Calculated properties

| Compound | Space group | System | Theory | Mean atomic volume [Å3/atom] |
|---|---|---|---|---|
| TiHfCN | #123 | (001) plane strained biaxially by -2% | PBE | 10.7 |